First-principles data

1. SrMg6Al2 (space group P4/mmm), neutral Sr-on-Mg antisite (site 1 of 3), 72-atom cell: r²SCAN average DOS within approximately ±0.4 eV of the Fermi level 0.411 states/eV per atom
2. Al1 Cu1 Ga1 Hf1 (space group #47), substitutional In impurity at the Ga site, 1 in every 8 substituted: rev-vdW-DF2 average DOS within approximately ±0.4 eV of the Fermi level 0.359 states/eV per atom
3. Al2 Sb1 Zr5 (space group #69), substitutional Bi impurity at the Sb site, 1 in every 4 substituted: HSE average DOS within approximately ±0.4 eV of the Fermi level 0.790 states/eV per atom
4. La2Zn2Al3 (space group Cmcm): HSEsol average DOS within approximately ±0.4 eV of the Fermi level 0.425 states/eV per atom, G_VRH 49.73 GPa, Young's modulus E in the Hill approximation 120.5 GPa, ν_VRH 0.211
5. C2 Ge1 Si7 (space group #160), neutral C monovacancy (next to 3 Ge and 1 Si), periodic cell with 30 atoms: TM average DOS within approximately ±0.4 eV of the Fermi level 0.174 states/eV per atom
6. Nb2 S5 Te3 W2 (space group #156), neutral S-on-Te antisite defect (site 2 of 3), periodic cell with 36 atoms: r²SCAN+D3(BJ)-ATM average DOS within approximately ±0.4 eV of the Fermi level 0.424 states/eV per atom
7. MnRh2Al (space group Fm-3m): SOGGA average DOS within approximately ±0.4 eV of the Fermi level 0.572 states/eV per atom, DOS spin polarization near E_F 79.99 %, maximum site-projected spin moment 3.355 Bohr magnetons, magnetocrystalline anisotropy energy (positive for an easy axis) 0.000 meV atom⁻¹, magnetocrystalline anisotropy constant K (K > 0 for an easy axis) 0.000 MJ/m³, orbital magnetic moment of the most magnetic element 0.028 Bohr magnetons
8. Hf3TiVN5 (space group R3m): SG4 average DOS within approximately ±0.4 eV of the Fermi level 0.469 states/eV per atom
9. C8 Hf1 Mo4 Ti3 (space group #2): r²SCAN average DOS within approximately ±0.4 eV of the Fermi level 0.312 states/eV per atom
10. IrNiSi (space group P4/nmm), neutral Ir-on-Ni antisite, 24-atom cell: MS-B86bl average DOS within approximately ±0.4 eV of the Fermi level 0.767 states/eV per atom
11. Co1 Cu3 Y4 (space group #25), substitutional Fe impurity at the Cu site (site 3 of 3), 1 in every 12 substituted: r²SCAN+rVV10 average DOS within approximately ±0.4 eV of the Fermi level 0.833 states/eV per atom
12. ErPt2 (space group Fd-3m): HSE (remark: not the ground state) average DOS within approximately ±0.4 eV of the Fermi level 0.482 states/eV per atom, DOS spin polarization near E_F -0.84 %, maximum site-projected spin moment 3.026 Bohr magnetons
13. Ti2NbCo6Pt3 (space group Pm), Ni substituting for Pt (next to 8 Co, 2 Nb and 2 Ti), 1 in 6: HSE average DOS within approximately ±0.4 eV of the Fermi level 0.285 states/eV per atom, DOS spin polarization near E_F -28.49 %, total spin magnetic moment of the cell 9.367 Bohr magnetons, maximum site-projected spin moment 1.903 Bohr magnetons
14. Ru3 S2 Sn2 (space group #166), neutral Sn monovacancy (6-fold site), periodic cell with 28 atoms: r²SCAN average DOS within approximately ±0.4 eV of the Fermi level 0.970 states/eV per atom
15. trirutile WV2O6, substitutional In impurity at the W site, 1 in every 4 substituted: r²SCAN average DOS within approximately ±0.4 eV of the Fermi level 0.318 states/eV per atom, DOS spin polarization near E_F 98.73 %, total spin magnetic moment of the cell 13 Bohr magnetons, maximum site-projected spin moment 1.532 Bohr magnetons
16. Al3 Co4 Hf1 (space group #123), neutral Co-on-Hf antisite defect, periodic cell with 32 atoms: GGA-PBEsol average DOS within approximately ±0.4 eV of the Fermi level 0.660 states/eV per atom, DOS spin polarization near E_F -1.58 %, maximum site-projected spin moment 1.471 Bohr magnetons